{"compound": "luzonite-type In0.25Ga0.75N", "system": "+2% uniaxial strain along [110]", "method": "GFN1-xTB (tight binding)", "elastic strain energy [meV per atom]": 2.081, "uniaxial stress (+ tensile, − compressive) [GPa]": 2.421}
{"compound": "hexagonal BaNaAs", "space_group": "P-6m2, #187", "method": "DFT (r2SCAN)", "remark": "doubtful: it includes the strain energy of another functional's geometry", "E_form [eV atom⁻¹]": -0.9}
{"compound": "trigonal ZnMg2As2", "space_group": "P3m1, #156", "system": "-1.5% biaxial strain in the (0001) plane", "method": "DFT (PBEsol)", "remark": "without LO-TO splitting", "highest Γ-point phonon frequency [cm-1]": 310}
{"compound": "HfGeSi2O8", "space_group": "Immm", "method": "DFT (r2SCAN)", "E_form [eV atom⁻¹]": -2.7}